First-principles data

PET-MAD-S 1.6 (machine-learned potential) run on Mg10TlIn (C2), -2.4% equibiaxial strain in (001) finished: energy relative to the unstrained structure = 5.563 meV/atom, direction-averaged in-plane stress σ_ip (positive for tension) = -1.631 GPa
PET-OMat-S (machine-learned potential) run on PtNiSi2 (Pmn2_1), biaxially strained by -2.4% in the (001) plane, cell otherwise fixed finished: energy relative to the unstrained structure = 20.91 meV/atom, direction-averaged in-plane stress σ_ip (positive for tension) = -10.74 GPa